DFT results

* N at the symmetric [1-100] tilt grain boundary with (11-21) boundary plane in hcp Ru, A = 0.84 nm² per solute: r²SCAN (remark: not checked against measurements; the host has moments that may be an artifact) free-surface segregation energy from an interstitial site in bulk Ru (negative if bound) (solute at its most stable site on either fracture surface) -2.71 eV